LAK on r²SCAN geometries predicts that monoclinic Ga2O3 (β phase, C2/m) with a substitutional V density of 6.3×10²⁰/cm³ (1.67% of the Ga lattice sites) (ordered neutral dopants, site CN = 6 (O neighbors), undoped-host lattice (r2SCAN), w/o SOC) (remark: not checked against measurements) has a V contribution to the conduction band minimum of 0.6 % and a conduction-band-edge spin splitting ΔEc (minority − majority) of 0.006 eV.